First-principles data

[PBE0-D3(BJ)//ωB97X-D3(BJ)] gas-phase dissociative electron attachment e⁻ + ZnH(NEt2) → Zn(NEt2)⁻ + H (remark: not checked against measurements): 0 K thermochemical threshold energy = 2.12 eV
[CCSD(T)//ωB97X-D3(BJ)] gas-phase ion-pair formation e⁻ + Ge(OMe)2 → Ge(OMe)⁺ + OCH3⁻ + e⁻ (remark: not checked against measurements): 0 K thermochemical threshold energy = 8.96 eV
[ωB97M-V//ωB97X-D3(BJ)] gas-phase dissociative electron attachment e⁻ + SiMe3(Me-amd) → SiMe2(Me-amd)⁻ (rearranged) + CH3, Me-amd: N,N'-dimethylacetamidinato (remark: not checked against measurements): 0 K thermochemical threshold energy = 2.78 eV
[PBE0-D3(BJ)//ωB97X-D3(BJ)] dissociation of an isolated CH3F molecule into CH2F and H⁻ upon capture of a free electron (remark: not checked against measurements): 0 K thermochemical threshold energy = 3.54 eV